formula	symmetry	method	result
monoclinic Mg2 O3 S1 Zr1	Cm	MACE-MPA-0 (machine-learned potential)	VRH shear modulus G 40.10 GPa; modulus of elasticity (Hill average) 103.1 GPa; largest normal-mode wavenumber at the simulation cell's Brillouin-zone center 604.3 cm-1; mixing enthalpy with respect to C2/m Mg2ZrO4 and C2/m Mg2ZrS4 70.02 meV/atom; νH 0.285; longitudinal sound velocity vl (polycrystalline) 6.252 km/s
orthorhombic Ga1 Li1 Mg1 O3	Imm2	PET-OMat-S (machine-learned potential)	VRH shear modulus G 95.87 GPa; modulus of elasticity (Hill average) 230.9 GPa; νH 0.204; longitudinal sound velocity vl (polycrystalline) 7.592 km/s; transverse wave speed cT in a polycrystalline solid 4.629 km/s; ΘD (elastic) 726.0 K
CsAuSe2O8	P-1	PBEsol	VRH shear modulus G 6.96 GPa; modulus of elasticity (Hill average) 17.05 GPa; νH 0.224; longitudinal sound velocity vl (polycrystalline) 2.026 km/s; transverse wave speed cT in a polycrystalline solid 1.208 km/s
triclinic Ag3 Cu1 Ge2 S4 Te2	P1	PBEsol	VRH shear modulus G 18.54 GPa; modulus of elasticity (Hill average) 50.44 GPa; largest normal-mode wavenumber at the simulation cell's Brillouin-zone center 387.0 cm-1; mixing enthalpy with respect to Imm2 Ag2GeS2Te and Imm2 Cu2GeS2Te 0.453 meV/atom; νH 0.360; longitudinal sound velocity vl (polycrystalline) 3.943 km/s
NaGaAsH	P3m1	PBEsol	VRH shear modulus G 23.74 GPa; modulus of elasticity (Hill average) 57.95 GPa; stiffness matrix element C11 102.7 GPa; stiffness matrix element C12 30.38 GPa; stiffness matrix element C13 15.13 GPa
Zn2Hg2SSe2Te	Pmm2	PBEsol	VRH shear modulus G 19.87 GPa; modulus of elasticity (Hill average) 53.31 GPa; largest normal-mode wavenumber at the simulation cell's Brillouin-zone center 251.4 cm-1; mixing enthalpy with respect to Pmm2 Hg4SSe2Te and Pmm2 Zn4SSe2Te 18.89 meV/atom; νH 0.341; longitudinal sound velocity vl (polycrystalline) 3.475 km/s
Ba2SrIn4O9	R32	SevenNet-l3i5 (machine-learned potential)	VRH shear modulus G 40.08 GPa; modulus of elasticity (Hill average) 106.6 GPa; stiffness matrix element C11 181.7 GPa; stiffness matrix element C12 86.47 GPa; stiffness matrix element C13 52.04 GPa; stiffness matrix element C33 199.0 GPa
tetragonal Co2 Fe1 Pd1	P4mm	PET-OMat-S (machine-learned potential)	VRH shear modulus G 69.28 GPa; modulus of elasticity (Hill average) 182.5 GPa; stiffness matrix element C11 275.6 GPa; stiffness matrix element C12 69.53 GPa; stiffness matrix element C13 145.3 GPa; stiffness matrix element C33 227.0 GPa
tetragonal Al1 Mg4 Sn1	P4/mmm	PET-MAD-S 1.6 (machine-learned potential)	VRH shear modulus G 26.17 GPa; modulus of elasticity (Hill average) 65.10 GPa; stiffness matrix element C11 77.01 GPa; stiffness matrix element C12 20.84 GPa; stiffness matrix element C13 28.57 GPa; stiffness matrix element C33 71.21 GPa
orthorhombic Ag5 Pt1	Cmmm	SevenNet-l3i5 (machine-learned potential)	VRH shear modulus G 33.15 GPa; modulus of elasticity (Hill average) 90.72 GPa; νH 0.368; longitudinal sound velocity vl (polycrystalline) 3.707 km/s; transverse wave speed cT in a polycrystalline solid 1.692 km/s; ΘD (elastic) 218.5 K
orthorhombic Sc3 Se1	Cmcm	PET-OMAD-S (machine-learned potential)	VRH shear modulus G 40.20 GPa; modulus of elasticity (Hill average) 100.4 GPa; νH 0.249; longitudinal sound velocity vl (polycrystalline) 5.271 km/s; transverse wave speed cT in a polycrystalline solid 3.046 km/s; ΘD (elastic) 367.9 K
cubic Ca1 Co1 H6 Li1	F-43m	LDA	VRH shear modulus G 33.63 GPa; modulus of elasticity (Hill average) 83.72 GPa; stiffness matrix element C11 105.1 GPa; stiffness matrix element C12 29.42 GPa; stiffness matrix element C44 31.08 GPa